## amorphous In-Ga oxide (In:Ga = 1:5), O atom (bonded to 3 Ga; 2.73 Å from the defect) at an O vacancy (charge 0; the missing O was bonded to 3 Ga; nearest metals Ga at 1.5 Å, Ga at 1.5 Å, Ga at 3.4 Å, Ga at 3.7 Å and Ga at 3.7 Å)
HSE06 on r2SCAN geometries results
remark: such values missed their lab check; a learned potential made the glass; includes a lasting rearrangement of the glass
¹⁷O C_Q: 6.17 MHz

## amorphous GaZnO_x (Ga/Zn = 5/1), O atom (bonded to 3 Ga; 3.14 Å from the defect) at an O vacancy (charge +2; the missing O was bonded to 2 Ga and 1 Zn; nearest metals Ga at 2.1 Å, Ga at 2.5 Å, Zn at 2.6 Å, Ga at 2.9 Å and Ga at 3.3 Å)
LAK on r2SCAN geometries results
remark: such values missed their lab check; a learned potential made the glass; includes a lasting rearrangement of the glass; the sign means little, as η is near 1
¹⁷O C_Q: -3.98 MHz

## amorphous In-Ga-Zn-O (In:Ga:Zn = 2:3:1), O atom (bonded to 2 In and 1 Ga; 3.22 Å from the defect) at an O vacancy holding one H (charge -1; as H on metal; the missing O was bonded to 1 In, 1 Ga and 2 Zn; nearest metals Zn at 1.8 Å, Zn at 1.9 Å, Ga at 2.1 Å, In at 2.4 Å and In at 3.4 Å)
LAK on r2SCAN geometries results
remark: such values missed their lab check; a learned potential made the glass; metals trap two of the electrons, and in HSE06 such forms are almost never as stable as charge +1
¹⁷O C_Q: 5.26 MHz

## amorphous InGaO_x (In/Ga = 1/2), O atom (bonded to 1 In and 2 Ga; 3.05 Å from the defect) at an O vacancy holding one H (charge +1; as H on metal; the missing O was bonded to 2 In and 1 Ga; nearest metals Ga at 1.9 Å, In at 2.7 Å, Ga at 3.0 Å, Ga at 3.2 Å and In at 3.2 Å)
r2SCAN meta-GGA results
remark: such values missed their lab check; a learned potential made the glass
¹⁷O C_Q: 4.03 MHz
electric-field-gradient (EFG) asymmetry η: 0.37

## a-InGaZnO₄ (cooling rate 3 K/ps), O atom (bonded to 3 Ga; 3.09 Å from the defect) at an O vacancy holding one H (charge -1; as H on metal; the missing O was bonded to 2 In and 1 Zn; nearest metals In at 1.8 Å, In at 1.9 Å, Zn at 2.2 Å, Ga at 3.3 Å and Zn at 3.5 Å)
LAK on r2SCAN geometries results
remark: such values missed their lab check; a learned potential made the glass; it may ionize in a larger cell; metals trap two of the electrons, and in HSE06 such forms are almost never as stable as charge +1
¹⁷O C_Q: 4.89 MHz